{"compound": "ZnGa2GeN4", "space_group": "I-42m", "system": "(110) surface", "method": "r²SCAN+rVV10", "electron affinity Eea calculated with a semilocal XC functional [eV]": 4.11, "VBM depth below vacuum (semi-local functional) [eV]": 6.18}